First-principles data

scheelite-type BaMoO4 (space group I41/a), +1.5% uniaxial strain along [100]
functional: HSE06
remark: doubtful
electron effective mass: 2.15 m0

YAgSe2 (space group C2/m), -3% biaxial strain in the (100) plane
functional: r2SCAN
electron effective mass: 0.66 m0